surface reaction C₂H₂(ads) → 2 CH(ads) on Rh(111) with CHC preadsorbed at a coverage of 3.0 nm⁻², lateral cell area: 1.01 nm² | RPBE//rev-vdW-DF2 (remark: the clean surface's value is doubtful) | ΔEa,app (covered − clean), with gas-phase reference states 0.40 eV
reaction Ru(cymene)(chd)* → Ru(cyclo[C(C(CH3)2)CHCHC(CH3)CHCH])(chd)* + H* on Ru(0001) precovered with 0.6 cymene per nm², 1.59 nm² cell, chd: 1,3-cyclohexadiene, cymene: p-cymene | RPBE//rev-vdW-DF2 | ΔEa,app (covered − clean), with gas-phase reference states 0.55 eV
reaction Ir(EtCp)(cod)* → Ir(EtCp)* + cod* on Ir(111) precovered with 5.0 O per nm², 1.61 nm² cell, cod: 1,5-cyclooctadiene | r2SCAN+rVV10//rev-vdW-DF2 (remark: the same calculation in rev-vdW-DF2 missed its lab check on clean surfaces' barriers; the barrier may be too high, as the path starts above the reactants' lowest state; DFT didn't follow the whole path; the clean surface's value is doubtful) | ΔEa,app (covered − clean), with gas-phase reference states -0.15 eV
O abstraction from HCOOH* to give CHOH* and O* on Mo(110) bearing 1.7 PhEt per nm², 1.75 nm² cell, PhEt: ethylbenzene | optB88-vdW//rev-vdW-DF2 (remark: the same calculation in rev-vdW-DF2 missed its lab check on clean surfaces' barriers; the search may have missed a lower arrangement of the layer; the clean surface's cell may differ in width) | ΔEa,app (covered − clean), with gas-phase reference states 0.12 eV
reaction OH* → H* + O* on Si-terminated tetragonal MoSi2(112) precovered with 12.1 O per nm², lateral cell area: 1.24 nm² | RPBE//rev-vdW-DF2 (remark: the layer has a lower arrangement that the search missed; the barrier may be too high, as the path starts above the reactants' lowest state; the surface itself rearranges; may include a further rebuilding of the surface) | ΔEa,app (covered − clean), with gas-phase reference states 0.00 eV
reaction NiCl* → Ni* + Cl* on Al/Ni-terminated NiAl(110) precovered with 6.4 CH per nm², lateral cell area: 0.94 nm² | rev-vdW-DF2 (remark: this method missed its lab check on clean surfaces' barriers; the layer has a lower arrangement that the search missed; counts from the reactant's rearranged layer) | ΔEa,app (covered − clean), with gas-phase reference states -0.27 eV
surface reaction SiCl₄(ads) → SiCl₃(ads) + Cl(ads) on Ni/Si-terminated NiSi(111) with 2.6 Si adatoms per nm², lateral cell area: 1.16 nm² | RPBE//rev-vdW-DF2 (remark: it binds differently on the clean surface) | ΔEa,app (covered − clean), with gas-phase reference states 0.06 eV
reaction ScBr* → Sc* + Br* on Al/Sc-terminated Al3Sc(111) precovered with 12.1 N per nm², lateral cell area: 1.16 nm² | RPBE//rev-vdW-DF2 (remark: the layer has a lower arrangement that the search missed; the barrier may be too high, as the path starts above the reactants' lowest state; the saddle has no imaginary mode on a rigid slab; the surface itself rearranges; the layer rearranges into a higher form than its reference, and a lower one may exist; may include a further rebuilding of the surface) | ΔEa,app (covered − clean), with gas-phase reference states -2.43 eV